monoclinic P21/c Hf$_{0.25}$Zr$_{0.75}$O$_2$ with uncompensated V_O on 6.25% of the O sites, stress-free, one quasi-random Zr24Hf8O60 cell
functional: hybrid DFT (HSE06)
remark: not checked against measurements
orientationally averaged static dielectric constant, clamped cell: 19.1
mean electronic dielectric constant: 5.38
lowest principal static dielectric constant at constant strain: 15.9
intermediate principal low-frequency dielectric constant at constant strain, ionic plus electronic: 19.7
largest principal static ε$_r$ at constant strain: 21.7

tetragonal (P42/nmc) ZrO$_2$ doped with 3.12 at.% Te (cation basis), stress-free, one quasi-random Zr31TeO64 cell
functional: DFT (PBEsol)
remark: the same calculation in r2SCAN+rVV10 missed its lab check
orientationally averaged static dielectric constant, clamped cell: 53.3
lowest principal static dielectric constant at constant strain: 21.6
intermediate principal low-frequency dielectric constant at constant strain, ionic plus electronic: 66.3
largest principal static ε$_r$ at constant strain: 72.1